Formula  Symmetry  Case  experiment  Method  Remark  Result
ScOCl  R-3m  -  -  DFT-HSE06  -  calculated energy band gap 5.13 eV
OsPS  P21/c  -  -  DFT-r2SCAN  -  ΔEf -0.57 eV/atom
TaC (tantalum carbide)  P6₃/mmc, hexagonal  -  TaC (face-centred cubic, Fm-3m): superconducting temperature = 10 K  anisotropic Eliashberg theory in PBEsol  -  Tc (aniso. Eliashberg) 0.0 K
ZnSiO3  R-3c  -  -  DFT-HSE06  -  magnetic moment 0.00 Bohr magnetons per atom
L12 LuAl₃  Pm3̄m, cubic  -  band gap = 0 eV (a metal, no gap)  r²SCAN+rVV10  -  calculated energy band gap 0.00 eV
Ca2V2O7  C2/m  -  -  r²SCAN, of the electrons alone, at long wavelengths  -  refr. index 1.867; refractive index anisotropy (Δn) 0.087
Ti₃Ta₂S₇  P3m1, trigonal  -  -  r²SCAN+D4  the magnetic order is undecided  maximum local magnetic moment 0.51 Bohr magnetons; saturation magnetization 0.11 T; abs(P(EF)) 1 %; ferromagnetic stabilization energy relative to the lowest competing magnetic order 0.0 meV per magnetic atom
Cs2ReCl6  Fm-3m  -  -  time-dependent LDA  -  energy of the dominant peak in the electron energy-loss spectrum from time-dependent DFT 22.9 eV
LuRh3B2  P6/mmm  -  -  linear response in r²SCAN  -  electron-phonon coupling strength 0.95
MgPt₃O₆  Cmmm, orthorhombic  -  -  a calculation of effective masses (r²SCAN on HSE06's structure, without spin-orbit coupling)  -  lowest hole effective mass in any crystal direction 0.26 m₀; highest hole effective mass in any crystal direction 44.5 m₀; splitting between the top two valence bands at the VBM 1.59 eV; smallest vertical gap to the next band up among states near the conduction band edge 0.04 eV; minimum VB1–VB2 splitting over states near the VBM 1.24 eV; average effective mass of the heavier carrier (r2SCAN) 2.36 m₀
KAuPo  Pmma, orthorhombic  gap: HSE06, wavelength: 589, thickness: 500  -  PBEsol with independent particles and HSE06's gap, where absorption reaches 1 per μm  by direct transitions alone, 0.92 eV above the indirect gap  E(α = 1 μm⁻¹) 2.63 eV
La₂NiMnO₆ (lanthanum nickel manganite)  I4/m, tetragonal  -  -  r²SCAN+U  -  calculated direct band gap 2.35 eV
Cs2Sn3S6  C2/m  -  -  DFT-r2SCAN  -  calculated density 4.11 g/cm³; E_hull (compound itself excluded from the hull) 73 meV per atom; crystal binding energy relative to isolated atoms 3.41 eV/atom
CaYPd₄Au₂  I4/mmm, tetragonal  -  -  DFT-r2SCAN  -  electron-phonon resistivity at 300 K 5.0 μΩ·cm
Pb₄Bi₂Se  R3̄m, rhombohedral  -  -  vdW-DF-cx  -  ΔEf -0.07 eV/atom
BaHfS₃ (barium hafnium sulfide)  I4/mcm, tetragonal  -  -  DFT-HSE06  -  calculated direct band gap 2.08 eV